At the r2SCAN+rVV10 level, the reaction O-H* + Zr(OMe)4 → O-Zr(OMe)3* + MeOH (first ligand exchange) on hydroxylated monoclinic ZrO<sub>2</sub>(-111) surface bearing 4.5 bridging OH per nm² (lateral cell size 1.33 nm²) shows a H-O distance at the transition state (a bond that the reaction forms) of 1.18 Å, a Zr-O distance at the transition state (a bond that the reaction forms) of 2.05 Å, a O-H distance at the transition state (a bond that the reaction breaks) of 1.24 Å, a Zr-O distance at the transition state (a bond that the reaction breaks) of 2.33 Å and a lower bound on the transition state's imaginary frequency of 754 cm-1.

According to r2SCAN+rVV10, the reaction O-H* + Sn(OMe)4 → O-Sn(OMe)3* + MeOH (first ligand exchange) on hydroxylated β-Ga2O3(010), with 5.8 terminal OH and 5.8 bridging OH per nm² (1.37 nm² cell) has a H-O distance at the transition state (a bond that the reaction forms) of 1.18 Å, a Sn-O distance at the transition state (a bond that the reaction forms) of 2.13 Å, a O-H distance at the transition state (a bond that the reaction breaks) of 1.25 Å, a Sn-O distance at the transition state (a bond that the reaction breaks) of 2.17 Å and a lower bound on the transition state's imaginary frequency of 301 cm-1.